First-principles data

formula, symmetry, case, theory, result
In2Ga2Te3S3, Cm, -, GW (G0W0@r2SCAN), calculated Eg (direct) 1.161 eV
SO2, Aea2, "+1.6% uniaxial strain along [100], other dimensions held", B1WC, calculated Eg (direct) 5.018 eV; median optical excitation energy 11.23 eV
AcCd2BiO6, R3, -2.4% biaxial strain in the (0001) plane, mBJ, calculated Eg (direct) 2.535 eV
CH3N3O2Se, P-1, at 2 GPa, HSE06+D3(BJ), calculated Eg (direct) 5.019 eV